Relaxed structures from a DFT study of a Ti vacancy in a stack of monoclinic HfO2(010) between TiN(001) electrodes with 7.5 more O per nm²

They can include metastable forms and reference structures, such as a clean host or a free molecule. Learned potentials proposed many of the starting structures, and made any amorphous part.

A periodic cell (Hf56N60O128Ti59), relaxed in r2SCAN:
303
Lattice="10.59 0 0 3.6134 10.0883 0 0.1705 -0.6816 30.7804" pbc="T T T"
Ti 1.607 4.244 0.021
Ti 12.802 8.473 0.032
Ti 3.932 5.952 0.055
N 8.332 7.228 0.143
Ti 3.345 1.73 0.154
N 10.143 4.803 0.202
N 6.002 5.463 0.228
N 10.752 8.876 0.242
N 9.624 0.368 0.33
N 5.351 1.423 0.346
N 1.262 2.16 0.314
N 7.647 3.068 0.314
N 3.638 3.841 0.282
N 12.477 6.367 0.252
N 4.31 7.976 0.323
N 6.622 9.7 0.336
Ti 10.073 4.711 2.134
Ti 8.374 7.211 2.089
N 7.442 0.897 2.248
Ti 7.748 2.997 2.222
Ti 10.71 8.887 2.249
Ti 9.499 0.475 2.291
Ti 5.399 1.322 2.33
N 3.313 1.731 2.342
Ti 1.223 2.162 2.295
N 12.147 4.266 2.266
N 8.071 5.122 2.273
Ti 6.029 5.509 2.254
N 3.955 5.937 2.284
Ti 12.46 6.372 2.304
Ti 4.289 8.025 2.337
N 12.798 8.454 2.308
N 8.685 9.287 2.349
Ti 6.651 9.676 2.292
N 0.978 0.039 2.361
N 9.791 2.595 2.38
N 5.691 3.433 2.369
Ti 3.665 3.854 2.351
N 10.401 6.787 2.356
N 6.345 7.603 2.361
Ti 12.137 4.29 4.42
N 10.109 4.685 4.438
Ti 3.964 5.945 4.436
N 8.383 7.186 4.449
Ti 12.765 8.448 4.443
N 10.735 8.868 4.45
Ti 0.963 0.04 4.473
N 9.494 0.473 4.456
Ti 7.435 0.886 4.458
N 5.382 1.309 4.477
Ti 3.327 1.742 4.453
N 1.259 2.163 4.451
Ti 9.788 2.608 4.451
N 7.753 3.003 4.474
Ti 5.716 3.418 4.471
N 3.634 3.845 4.455
Ti 8.078 5.105 4.471
N 6.03 5.515 4.463
N 12.47 6.365 4.461
Ti 10.398 6.779 4.452
Ti 6.375 7.592 4.463
N 4.276 8.038 4.47
Ti 8.701 9.268 4.474
N 6.638 9.714 4.481
N 3.302 1.781 6.535
N 12.149 4.285 6.53
N 8.094 5.076 6.535
N 6.357 7.607 6.542
N 12.8 8.443 6.51
N 0.972 0.056 6.591
Ti 9.483 0.46 6.618
Ti 5.361 1.316 6.647
Ti 1.257 2.211 6.637
N 9.8 2.592 6.556
N 5.698 3.41 6.587
Ti 3.612 3.872 6.599
N 3.973 5.956 6.63
N 10.434 6.741 6.596
Ti 4.274 8.015 6.634
N 8.688 9.262 6.566
N 7.43 0.88 6.671
Ti 7.785 2.981 6.687
Ti 6.047 5.519 6.692
Ti 12.472 6.361 6.675
Ti 10.742 8.859 6.721
Ti 6.668 9.675 6.709
Ti 10.131 4.662 6.839
Ti 8.386 7.161 6.904
N 2.981 -0.097 8.59
N 9.525 0.377 8.583
N 5.218 1.442 8.582
N 1.255 2.251 8.597
N 3.584 3.935 8.579
N 5.992 5.36 8.629
N 4.119 8.076 8.608
N 10.918 8.777 8.588
N 7.716 2.956 8.675
N 12.521 6.378 8.701
N 8.541 6.879 8.71
Ti 0.955 -0.015 8.809
N 10.236 4.618 8.794
Ti 5.709 3.362 8.917
Ti 4.141 6.053 8.941
Ti 7.516 0.843 9.034
Ti 3.139 1.99 9.169
Ti 12.787 8.37 9.259
Ti 10.39 6.779 9.357
Ti 12.229 4.278 9.47
Ti 9.792 2.604 9.57
Ti 7.971 5.157 9.668
Ti 8.225 9.838 9.706
O 6.414 0.295 10.424
O 1.066 0.414 10.521
O 8.631 1.293 10.604
O 2.73 3.093 10.679
O 5.603 3.313 10.697
O 3.763 0.888 10.81
O 3.966 5.894 10.807
O 11.273 7.803 10.838
O 10.899 3.044 10.915
O 9.331 6.14 10.897
O 8.618 3.744 10.989
O 11.949 5.331 11.012
O 13.573 8.452 11.021
O 8.515 8.566 11.035
O 6.871 5.582 11.075
O 5.961 7.999 11.123
Hf 10.256 4.713 12.035
Hf 5.153 4.78 12.025
Hf 4.715 9.155 11.985
Hf 10.204 9.15 12.029
Hf 12.823 6.871 12.182
Hf 7.433 7.187 12.216
Hf 2.939 1.975 12.39
Hf 8.279 2.115 12.393
O 6.749 0.869 12.989
O 1.445 0.81 13.089
O 4.398 3.264 13.277
O 11.349 5.907 13.339
O 3.461 5.669 13.417
O 6.074 5.96 13.374
O 11.597 8.376 13.402
O 1.789 3.268 13.529
O 7.039 3.348 13.48
O 9.696 3.287 13.454
O 8.727 5.736 13.485
O 3.584 8.19 13.475
O 8.942 8.303 13.475
O 9.351 0.822 13.622
O 6.25 8.449 13.581
O 4.064 0.823 13.701
Hf 5.678 1.963 14.412
Hf 10.987 1.946 14.453
Hf 10.161 6.982 14.549
Hf 4.891 7.022 14.59
Hf 3.036 4.21 14.893
Hf 8.321 4.247 14.915
Hf 7.55 9.289 14.948
Hf 12.839 9.262 14.887
O 0.342 0.226 15.59
O 5.679 0.258 15.586
O 4.681 5.311 15.693
O 9.967 5.323 15.72
O 1.613 2.832 16.011
O 4.263 2.833 15.955
O 6.909 2.849 15.978
O 9.559 2.842 16.005
O 11.41 7.907 15.964
O 3.446 7.889 16.061
O 6.099 7.894 16.055
O 8.749 7.891 16.062
O 12.654 5.337 16.269
O 7.355 5.353 16.302
O 2.991 0.263 16.386
O 8.297 0.26 16.351
Hf 5.705 4.23 17.057
Hf 10.994 4.219 17.066
Hf 4.873 9.289 17.09
Hf 10.19 9.287 17.064
Hf 3.012 1.981 17.495
Hf 8.309 1.971 17.488
Hf 7.476 7.018 17.526
Hf 12.771 7.002 17.507
O 1.298 0.92 18.187
O 6.593 0.911 18.179
O 5.787 5.931 18.234
O 11.082 5.936 18.216
O 4.444 3.349 18.516
O 9.738 3.349 18.537
O 1.798 3.367 18.622
O 7.095 3.36 18.614
O 3.621 8.397 18.569
O 6.265 8.406 18.635
O 8.919 8.405 18.561
O 11.568 8.399 18.605
O 3.138 5.935 18.939
O 3.941 0.914 18.979
O 9.237 0.904 18.969
O 8.433 5.938 18.952
Hf 5.668 1.967 19.649
Hf 10.957 1.967 19.657
Hf 4.844 7.01 19.66
Hf 10.139 7.012 19.653
Hf 3.078 4.226 20.085
Hf 8.37 4.225 20.086
Hf 7.551 9.275 20.087
Hf 12.841 9.271 20.087
O 5.66 0.249 20.773
O 10.952 0.241 20.77
O 4.78 5.305 20.81
O 10.08 5.3 20.801
O 1.65 2.832 21.133
O 6.94 2.839 21.133
O 6.12 7.872 21.133
O 11.417 7.874 21.125
O 4.297 2.84 21.179
O 9.588 2.833 21.178
O 3.476 7.891 21.226
O 8.773 7.892 21.207
O 7.427 5.301 21.527
O 12.728 5.296 21.523
O 3.008 0.235 21.562
O 8.299 0.239 21.556
Hf 5.738 4.232 22.232
Hf 11.028 4.219 22.22
Hf 4.907 9.267 22.249
Hf 10.201 9.272 22.248
Hf 3.04 1.948 22.664
Hf 8.326 1.947 22.673
Hf 7.514 7.021 22.671
Hf 12.811 7.003 22.678
O 1.319 0.887 23.381
O 6.608 0.886 23.402
O 11.164 5.88 23.449
O 5.866 5.895 23.478
O 4.473 3.349 23.688
O 9.761 3.349 23.673
O 6.309 8.405 23.733
O 8.952 8.403 23.74
O 11.6 8.387 23.746
O 1.81 3.325 23.76
O 7.096 3.325 23.767
O 3.66 8.403 23.779
O 8.553 5.921 24.021
O 9.248 0.893 24.135
O 3.246 5.927 24.054
O 3.964 0.918 24.152
Hf 10.957 1.963 24.826
Hf 4.896 7.037 24.843
Hf 10.192 7.007 24.809
Hf 5.664 1.971 24.861
Hf 3.044 4.222 25.162
Hf 8.318 4.257 25.165
Hf 7.522 9.294 25.3
Hf 12.839 9.264 25.304
O 5.534 0.321 26.119
O 10.806 0.339 26.052
O 9.534 2.955 26.224
O 11.478 7.887 26.233
O 6.124 8.002 26.21
O 1.619 2.798 26.328
O 6.895 2.872 26.331
O 4.294 3.014 26.28
O 9.818 5.493 26.264
O 4.491 5.551 26.294
O 8.812 7.933 26.296
O 7.194 5.346 26.407
O 12.462 5.257 26.395
O 3.531 7.966 26.445
O 8.126 0.287 26.673
O 2.86 0.376 26.665
Hf 10.243 9.118 27.318
Hf 4.965 9.287 27.346
Hf 10.985 4.16 27.516
Hf 5.704 4.412 27.59
Hf 8.315 2.063 27.667
Hf 2.835 6.438 27.725
Hf 8.311 6.495 27.737
Hf 3.175 2.103 27.787
O 10.034 2.619 28.605
O 11.684 5.693 28.647
O 4.954 2.79 28.698
O 6.609 5.925 28.711
O 9.972 7.481 28.735
O 0.642 0.321 28.946
O 1.94 3.285 28.905
O 7.27 3.399 28.913
O 9.261 5.034 28.851
O 4.07 5.33 28.89
O 7.7 8.128 28.899
O 13.048 7.912 29.036
O 5.28 8.197 29.037
O 6.345 -0.169 29.113
O 3.34 0.743 29.193
O 8.561 0.766 29.215
Ti 10.243 1.423 30.051
Ti 10.604 6.133 30.13
Ti 6.452 7.075 30.234
Ti 8.914 8.597 30.212
Ti 5.814 2.814 30.436
Ti 8.242 4.324 30.423
Ti 4.843 9.303 30.537
Ti 7.519 0.274 30.68

A periodic cell (Hf56N60O128Ti59), relaxed in r2SCAN:
303
Lattice="10.59 0 0 3.6134 10.0883 0 0.1705 -0.6816 30.7804" pbc="T T T"
Ti 1.621 4.236 0.031
Ti 12.824 8.467 0.035
Ti 3.956 5.942 0.082
N 8.353 7.227 0.149
Ti 3.359 1.719 0.156
N 10.162 4.778 0.202
N 6.023 5.441 0.233
N 10.768 8.873 0.246
N 9.631 0.372 0.337
N 5.37 1.41 0.35
N 1.276 2.153 0.318
N 7.686 3.053 0.31
N 3.658 3.833 0.281
N 12.493 6.366 0.252
N 4.325 7.978 0.324
N 6.638 9.704 0.342
Ti 10.093 4.706 2.14
Ti 8.396 7.206 2.09
Ti 7.772 2.988 2.225
Ti 9.522 0.47 2.301
N 7.464 0.891 2.26
Ti 5.421 1.318 2.333
N 3.335 1.726 2.348
Ti 1.245 2.159 2.31
Ti 3.688 3.843 2.342
N 1.578 4.261 2.267
N 8.094 5.115 2.275
Ti 6.055 5.5 2.257
N 3.975 5.931 2.272
Ti 12.477 6.367 2.299
Ti 4.31 8.026 2.335
N 12.819 8.45 2.317
Ti 10.734 8.882 2.261
Ti 6.67 9.666 2.298
N 0.998 0.033 2.369
N 9.813 2.591 2.384
N 5.715 3.421 2.369
N 10.422 6.781 2.357
N 6.366 7.599 2.361
N 8.707 9.281 2.354
Ti 12.164 4.289 4.417
N 10.133 4.681 4.446
Ti 3.98 5.936 4.408
Ti 0.987 0.038 4.487
N 9.516 0.466 4.468
Ti 7.459 0.882 4.468
N 5.406 1.302 4.481
Ti 3.348 1.736 4.464
N 1.281 2.158 4.463
Ti 9.811 2.608 4.459
N 7.773 3.001 4.476
Ti 5.738 3.42 4.476
N 3.655 3.837 4.451
Ti 8.103 5.099 4.482
N 6.051 5.508 4.466
N 12.491 6.362 4.462
Ti 10.423 6.774 4.464
N 8.403 7.18 4.455
Ti 6.385 7.581 4.468
N 4.298 8.03 4.482
Ti 12.8 8.433 4.456
N 10.76 8.863 4.461
Ti 8.721 9.259 4.478
N 6.659 9.708 4.486
N 3.324 1.756 6.527
N 8.122 5.074 6.538
N 3.979 5.938 6.536
N 0.995 0.051 6.601
Ti 9.514 0.463 6.626
Ti 5.384 1.306 6.643
Ti 1.28 2.222 6.625
N 9.821 2.597 6.552
N 5.719 3.414 6.599
Ti 3.641 3.888 6.623
N 12.17 4.287 6.567
N 10.449 6.742 6.585
N 6.373 7.597 6.563
N 12.84 8.43 6.558
N 8.713 9.256 6.568
N 7.457 0.88 6.674
Ti 7.806 2.984 6.705
Ti 6.027 5.531 6.677
Ti 12.513 6.347 6.709
Ti 4.298 7.956 6.658
Ti 10.769 8.859 6.717
Ti 6.684 9.674 6.71
Ti 10.15 4.66 6.851
Ti 8.413 7.158 6.891
N 3.624 3.79 8.548
N 3.01 -0.096 8.599
N 9.571 0.419 8.593
N 5.283 1.425 8.588
N 1.239 2.275 8.618
N 6.157 5.377 8.644
N 10.961 8.805 8.595
N 7.745 2.973 8.671
N 12.398 6.417 8.694
N 8.559 6.894 8.711
N 4.249 8.105 8.66
Ti 0.958 0.019 8.793
N 10.23 4.607 8.835
Ti 5.67 3.376 8.896
Ti 7.52 0.847 9.03
Ti 3.12 1.983 9.173
Ti 12.802 8.285 9.219
Ti 1.781 4.383 9.366
Ti 10.39 6.785 9.374
Ti 9.861 2.557 9.602
Ti 8.045 5.08 9.562
Ti 5.23 6.735 9.732
Ti 8.244 9.868 9.72
O 6.421 0.275 10.437
O 1.128 0.397 10.542
O 8.608 1.286 10.604
O 2.69 3.131 10.674
O 5.619 3.298 10.689
O 3.782 0.923 10.824
O 11.299 7.811 10.846
O 4.083 5.904 10.929
O 9.325 6.145 10.938
O 8.575 3.782 11.012
O 11.985 5.299 10.996
O 6.796 5.655 10.977
O 5.95 7.961 10.962
O 13.641 8.39 11.007
O 10.805 2.874 11.078
O 8.48 8.577 11.077
Hf 10.274 4.669 12.005
Hf 10.212 9.147 12.031
Hf 4.718 9.173 12.01
Hf 5.222 4.666 12.103
Hf 12.825 6.846 12.178
Hf 7.544 7.099 12.233
Hf 2.864 1.987 12.36
Hf 8.263 2.133 12.368
O 6.741 0.872 12.995
O 1.401 0.798 13.111
O 4.33 3.233 13.292
O 11.319 5.895 13.316
O 6.957 3.387 13.424
O 6.088 5.977 13.358
O 6.274 8.446 13.441
O 11.612 8.362 13.402
O 1.735 3.274 13.535
O 9.638 3.313 13.482
O 3.434 5.671 13.465
O 8.685 5.751 13.482
O 3.593 8.209 13.475
O 8.964 8.293 13.492
O 9.324 0.832 13.619
O 4.02 0.819 13.683
Hf 5.637 1.939 14.398
Hf 10.938 1.959 14.463
Hf 4.864 6.998 14.576
Hf 10.169 6.971 14.559
Hf 2.997 4.199 14.908
Hf 8.28 4.238 14.913
Hf 7.523 9.283 14.913
Hf 12.82 9.269 14.888
O 0.308 0.235 15.598
O 5.638 0.247 15.573
O 4.66 5.299 15.685
O 9.933 5.31 15.71
O 6.885 2.847 15.943
O 1.581 2.831 16.016
O 4.235 2.826 15.96
O 9.525 2.839 16.012
O 6.085 7.905 15.989
O 11.391 7.907 15.965
O 3.429 7.882 16.053
O 8.727 7.886 16.057
O 8.26 0.259 16.34
O 12.623 5.338 16.271
O 7.326 5.352 16.297
O 2.968 0.256 16.368
Hf 5.68 4.22 17.057
Hf 10.964 4.219 17.075
Hf 4.855 9.285 17.079
Hf 10.157 9.283 17.061
Hf 2.987 1.97 17.494
Hf 8.283 1.962 17.491
Hf 7.455 7.016 17.518
Hf 12.749 7.005 17.51
O 1.273 0.911 18.182
O 6.559 0.912 18.166
O 5.754 5.934 18.213
O 11.055 5.939 18.211
O 4.419 3.345 18.514
O 9.713 3.346 18.538
O 1.773 3.362 18.619
O 7.07 3.358 18.6
O 3.597 8.395 18.561
O 6.243 8.402 18.611
O 8.895 8.403 18.558
O 11.542 8.401 18.6
O 3.11 5.932 18.938
O 8.405 5.937 18.942
O 3.914 0.909 18.975
O 9.211 0.9 18.963
Hf 5.642 1.964 19.651
Hf 10.935 1.963 19.658
Hf 4.82 7.007 19.655
Hf 10.114 7.013 19.656
Hf 3.054 4.222 20.085
Hf 8.346 4.224 20.085
Hf 7.526 9.27 20.085
Hf 12.818 9.267 20.089
O 5.636 0.245 20.767
O 10.928 0.237 20.767
O 4.761 5.3 20.8
O 10.056 5.297 20.794
O 1.628 2.829 21.128
O 6.918 2.84 21.123
O 6.099 7.873 21.119
O 11.395 7.874 21.119
O 4.275 2.837 21.176
O 9.566 2.831 21.174
O 3.455 7.888 21.221
O 8.75 7.889 21.203
O 7.407 5.301 21.523
O 12.707 5.294 21.519
O 2.987 0.233 21.558
O 8.275 0.24 21.551
Hf 5.718 4.231 22.233
Hf 11.008 4.218 22.22
Hf 4.887 9.265 22.25
Hf 10.18 9.271 22.25
Hf 3.022 1.944 22.668
Hf 8.307 1.945 22.676
Hf 7.494 7.018 22.675
Hf 12.792 6.999 22.68
O 1.299 0.886 23.378
O 6.587 0.887 23.398
O 11.141 5.88 23.442
O 5.842 5.897 23.47
O 4.456 3.347 23.685
O 9.742 3.347 23.671
O 6.29 8.404 23.727
O 8.932 8.402 23.738
O 11.581 8.387 23.738
O 1.793 3.326 23.755
O 7.079 3.328 23.763
O 3.64 8.401 23.775
O 8.529 5.92 24.022
O 9.23 0.891 24.13
O 3.225 5.925 24.054
O 3.944 0.916 24.152
Hf 10.94 1.965 24.829
Hf 4.876 7.037 24.846
Hf 10.171 7.006 24.81
Hf 5.648 1.973 24.868
Hf 3.028 4.217 25.168
Hf 8.3 4.254 25.173
Hf 7.5 9.294 25.306
Hf 12.82 9.262 25.303
O 5.512 0.322 26.121
O 10.783 0.341 26.051
O 9.526 2.954 26.223
O 11.455 7.892 26.222
O 6.099 8.007 26.207
O 1.61 2.799 26.323
O 6.892 2.869 26.326
O 4.283 3.01 26.278
O 4.485 5.546 26.289
O 9.809 5.491 26.262
O 8.793 7.931 26.297
O 7.188 5.348 26.418
O 12.456 5.26 26.399
O 3.512 7.963 26.444
O 8.107 0.286 26.667
O 2.839 0.375 26.67
Hf 10.227 9.118 27.318
Hf 4.939 9.293 27.354
Hf 10.982 4.16 27.524
Hf 5.698 4.423 27.608
Hf 8.314 2.057 27.67
Hf 2.842 6.426 27.737
Hf 8.315 6.492 27.749
Hf 3.173 2.1 27.794
O 10.033 2.618 28.602
O 4.96 2.784 28.693
O 11.689 5.691 28.652
O 6.614 5.93 28.723
O 9.982 7.481 28.737
O 1.942 3.282 28.905
O 7.274 3.394 28.915
O 9.268 5.032 28.857
O 4.085 5.323 28.886
O 7.714 8.13 28.908
O 0.644 0.338 28.956
O 13.067 7.91 29.038
O 5.292 8.215 29.04
O 6.363 -0.168 29.114
O 3.359 0.74 29.195
O 8.582 0.754 29.207
Ti 10.234 1.452 30.077
Ti 10.614 6.137 30.138
Ti 6.46 7.102 30.238
Ti 8.934 8.601 30.225
Ti 5.829 2.799 30.431
Ti 8.251 4.313 30.43
Ti 4.844 9.331 30.539
Ti 7.548 0.26 30.677
